Simulation summary

1. Y2CS (space group R-3m, #166), neutral native S interstitial, supercell size: 28 atoms: HSE06 calculated widest gap near the Fermi level 0.798 eV, calculated gap between filled and empty levels 0.798 eV
2. cadmium oxide (CdO) (space group P63mc, #186): LC-ωPBE calculated widest gap near the Fermi level 6.195 eV, calculated gap between filled and empty levels 6.195 eV [experiment: CdO (phase not stated): band gap = 0.84 eV (indirect)]